Simulation summary

Calculations on a (100) slab of Al3Ni3Co [Imm2, #44] (5.3 Å film) with r²SCAN yield an average nearest-neighbor distance of 2.391 Å, a separation of the film's two opposite outermost atomic planes of 4.393 Å and a shortest interatomic distance of 2.329 Å.
With r²SCAN, we obtain for the (10-10) surface of Hf3RhPd2Al3 [P-62m] (12.4 Å film) an average nearest-neighbor distance of 2.616 Å, a separation of the film's two opposite outermost atomic planes of 10.58 Å and a shortest interatomic distance of 2.519 Å.
Calculations on a (010) slab of Sn2SrRb2Se4 [C2/m, #12] (8.4 Å film) with HSE yield an average nearest-neighbor distance of 2.765 Å, a separation of the film's two opposite outermost atomic planes of 7.974 Å and a shortest interatomic distance of 2.526 Å.
With r²SCAN, we obtain for a (10-10) slab of InSc2N [P6_3/mmc, #194] (14.0 Å film) an average nearest-neighbor distance of 2.419 Å, a separation of the film's two opposite outermost atomic planes of 13.24 Å and a shortest interatomic distance of 2.101 Å.